First-principles data

a shorted capacitor of polar (Pca21) Hf0.5Zr0.5O2 (001) between Mo(110) electrodes, 8 cation planes thick, ordered alloy, bcc Mo strained to fit the film, abrupt single-domain model, polarization counted from cubic fluorite, with Zn in place of all the outermost cations and 1 O removed for each outermost cation at its top interface, polarized toward the top interface by r2SCAN+rVV10 (remark: not checked against measurements; the film became distorted at an interface) → film-center-to-bulk ratio of out-of-plane polarization 102 %
ferroelectric Pca2_1 HfO₂(111) film sandwiched between Ru(0001) electrodes under short-circuit conditions, 6 cation planes thick, hcp Ru strained to fit the film, abrupt single-domain model, polarization counted from cubic fluorite, with 1/2 H added for each outermost cation at its top interface, polarized toward the top interface by r2SCAN+rVV10 (remark: not checked against measurements) → film-center-to-bulk ratio of out-of-plane polarization 106 %
wurtzite AlN(0001) film sandwiched between Ti-terminated TiN(111) electrodes under short-circuit conditions, 8 cation planes thick, rock-salt TiN strained to fit the film, abrupt single-domain model, with 1/3 N removed for each outermost cation at its top interface, polarized away from the top interface by r2SCAN+rVV10 (remark: not checked against measurements) → film-center-to-bulk ratio of out-of-plane polarization 102 %
wurtzite Al₀.₆₇Sc₀.₃₃N(0001) film sandwiched between Ti-terminated TiN(111) electrodes under short-circuit conditions, 8 cation planes thick, ordered alloy with zigzag chains of the rarer cation, rock-salt TiN strained to fit the film, single domain, with In in place of all the outermost cations at its top interface, polarized away from the top interface by r2SCAN+rVV10 (remark: not checked against measurements; the electrode is strained by up to 5.6%; an interface reacted) → film-center-to-bulk ratio of out-of-plane polarization 98 %